* MoO<sub>2</sub>Br<sub>2</sub> adsorbed on Mo(321) with an B precoverage of 16.2 nm⁻², simulation cell of 1.11 nm² in the surface plane: optB88-vdW//rev-vdW-DF2 (remark: the same calculation in rev-vdW-DF2 missed its lab check on clean surfaces; it may split as it lands; the search may have missed a lower arrangement of the layer) adsorption energy (negative if bound) -3.51 eV
* Al(CH<sub>3</sub>O)I<sub>2</sub> on Al-terminated D0₂₃-ZrAl<sub>3</sub>(110): optB88-vdW//rev-vdW-DF2 (remark: the same calculation in rev-vdW-DF2 missed its lab check) adsorption energy (negative if bound) -3.05 eV, formation energy (against Al(s), CH4(g), H2O(g), HI(g) and H2(g)) -4.77 eV
* SiH<sub>4</sub> on NbSi<sub>2</sub>(10-12) with Si termination and an Br precoverage of 6.5 per nm², simulation cell of 1.53 nm² in the surface plane: r2SCAN+rVV10//rev-vdW-DF2 (remark: the same calculation in rev-vdW-DF2 missed its lab check on clean surfaces; the surface itself rearranges) adsorption energy (negative if bound) -0.21 eV
* N2H4 adsorbed on Ir(211) precovered with 1.6 acac per nm², 1.82 nm² cell, acac: acetylacetonate: rev-vdW-DF2 (remark: this method missed its lab check on clean surfaces; the layer rearranges into a higher form than its reference, and a lower one may exist; the layer has a lower arrangement that the search missed; the search may have missed a lower arrangement of the layer) adsorption energy (negative if bound) -2.14 eV